Simulation summary

initially adsorbate-free Al(100) slab with Cl added at an areal density of 0.8 nm⁻², recoil ejection of Cl from the surface, outward normal impulse on an outermost chlorine atom bound to the surface via 2 aluminum neighbors, 1.27 nm² simulation cell at 0 K | DFT (r2SCAN) | mean length of its Cl–Al bonds with the surface prior to the kick 2.38 angstrom | q_Bader of the kicked Cl (before the kick) -0.89 e | mean partial charge from Bader analysis on the aluminum attached to it before momentum transfer 0.40 e